DFT results

orthorhombic As2GaIn2N (space group Imm2, #44) | TPSS | density of states within about 0.2 eV of the Fermi energy: 0.106 states/eV per atom
orthorhombic ruthenium cobalt nickel silicide (RuCoNiSi6) (space group Imm2, #44) | DFT (PBEsol) | density of states within about 0.2 eV of the Fermi energy: 0.374 states/eV per atom